Computed values

## monoclinic calcium pyroniobate (C2/m, no. 12), (110) surface plane, 16.4 Å film
HSE06 hybrid DFT results
ionization potential: 7.7 eV

## monoclinic chromium diarsenide (C2/m, no. 12), (100) surface plane, 15.3 Å film
vdW-DF2 results
remark: doubtful: it includes the strain energy of another functional's geometry
surface energy: 0.3 J/m²

## MoSi2-type Au2Al, Sn on the Al site, 1 in 16
PET-OMat-S (machine-learned potential) results
substitution energy: 1.2 eV

## cubic nickel arsenide (Ni2As) (Fm-3m, no. 225), (111) surface plane, 12.5 Å film
SOGGA results
density of states within about 0.2 eV of the Fermi level: 0.919 states/eV per atom